the oxidation of the Ge–H bond in the germanium cluster model Ge(GeH<sub>3</sub>)<sub>2</sub>(OH)-H by HO<sub>2</sub>⁻ in water (one-step oxidation, [etchant] = 1 M, 3 extra explicit H2O) was studied in LC-ωPBE-D3(BJ)/SMD//B3LYP-D4 (remark: this method missed its lab check; B3LYP-D4 and ωB97M-V disagree, so the saddle may be misplaced; ωB97M-V's barriers for Ge and SiGe are far above those from measured etch rates), where its Gibbs energy barrier at 25 °C (largest rise from the reactants or any minimum reached first) equals 152.5 kJ/mol and its log10 of the Eyring rate per bond in s⁻¹ (25 °C, 1 mol/L of etchant) equals -13.9.
Within ωB97M-V/SMD//B3LYP-D4, HF<sub>2</sub>⁻ attack on GeF<sub>3</sub>-H in water leading to Ge–H cleavage (microsolvated by 3 extra waters, 1 mol/L etchant, associative route) (remark: this method missed its lab check; ωB97M-V's barriers for Ge and SiGe are far above those from measured etch rates) is found to have a Gibbs energy barrier at 25 °C (largest rise from the reactants or any minimum reached first) of 57.0 kJ/mol, a log10 of the Eyring rate per bond in s⁻¹ (25 °C, 1 mol/L of etchant) of 2.8 and a log10 of the second-order Eyring rate constant per bond in L mol⁻¹ s⁻¹ (25 °C, dilute limit) of 6.6.
the aqueous cleavage of the Si-N bond of SiF3-N(SiH3)2 (a cluster model of silicon nitride) by H2SO4 (3 further explicit waters, etchant at 1 mol/L, its parts already together, an alternative to the lowest path found, associative path) was studied in ωB97M-V/SMD//B3LYP-D4 (remark: this method missed its lab check; rough, as a constrained structure stands in for a saddle; ωB97M-V's Si-N barriers are far below those from measured etch rates), where its Gibbs energy barrier at 25 °C (largest rise from the reactants or any minimum reached first) equals 51.4 kJ/mol.
the cleavage of the Ge–Ge bond in the Ge cluster model Ge(GeH<sub>3</sub>)F<sub>2</sub>-GeH<sub>3</sub> by aqueous HF<sub>2</sub>⁻ (microsolvated by 3 extra waters, 1 mol/L etchant, associative route) was studied in LC-ωPBE-D3(BJ)/SMD//B3LYP-D4 (remark: this method missed its lab check; the vibrations don't confirm a saddle; B3LYP-D4 and ωB97M-V disagree, so the saddle may be misplaced; ωB97M-V's barriers for Ge and SiGe are far above those from measured etch rates), where its Gibbs energy barrier at 25 °C (largest rise from the reactants or any minimum reached first) equals 151.6 kJ/mol and its log10 of the Eyring rate per bond in s⁻¹ (25 °C, 1 mol/L of etchant) equals -13.8.
Si–N bond cleavage in SiH(NH<sub>2</sub>)<sub>2</sub>–NHSiH<sub>3</sub> (cluster model of H-rich nitride or polysilazane) by H<sub>3</sub>PO<sub>4</sub> in aqueous solution (microsolvated by 3 extra waters, 1 mol/L etchant, associative route) was studied in ωB97M-V/SMD//B3LYP-D4 (remark: this method missed its lab check; probably overstates the barrier, as another protonated group would leave first; ωB97M-V's Si-N barriers are far below those from measured etch rates), where its Gibbs energy barrier at 25 °C (largest rise from the reactants or any minimum reached first) equals 24.4 kJ/mol and its log10 of the Eyring rate per bond in s⁻¹ (25 °C, 1 mol/L of etchant) equals 8.5.
Ga-P bond breaking by HBr(aq) in GaP modeled as a GaCl<sub>2</sub>(H<sub>2</sub>O)-PH<sub>2</sub> cluster (3 extra explicit H2O, [preassociated etchant] = 1 M, via initial coordination of the entering group to the metal) was studied in ωB97M-V/SMD//B3LYP-D4 (remark: this method missed its lab check; the metal has fewer neighbors than in many solids, so may react far more easily than its film; the metal may hold too few waters; ωB97M-V's barriers on metals are below measured ones), where its Gibbs energy barrier at 25 °C (largest rise from the reactants or any minimum reached first) equals 43.0 kJ/mol and its log10 of the Eyring rate per bond in s⁻¹ (25 °C, 1 mol/L of preassociated etchant) equals 5.3.
Within ωB97M-V/SMD//B3LYP-D4, hydrolytic Ge–Ge scission of GeH(GeH<sub>3</sub>)(SiH<sub>3</sub>)-GeH<sub>3</sub>, a cluster model for SiGe, in water (microsolvated by 3 additional waters, in pure water, direct adduct-free channel) (remark: this method missed its lab check; a lower path may exist; ωB97M-V's barriers for Ge and SiGe are far above those from measured etch rates) is found to have a Gibbs energy barrier at 25 °C (largest rise from the reactants or any minimum reached first) of 174.7 kJ/mol and a log10 of the Eyring rate per bond in s⁻¹ (25 °C, in pure water) of -17.8.
the reaction Si(SiH<sub>3</sub>)(OH)F-SiH<sub>3</sub> + F⁻ (Si-Si cleavage, aqueous, Si cluster model) (microsolvated by 3 extra waters, 1 mol/L etchant, associative route) was studied in r2SCAN-D4/SMD//B3LYP-D4 (remark: this method missed its lab check), where its Gibbs energy barrier at 25 °C (largest rise from the reactants or any minimum reached first) equals 40.3 kJ/mol and its log10 of the Eyring rate per bond in s⁻¹ (25 °C, 1 mol/L of etchant) equals 5.7.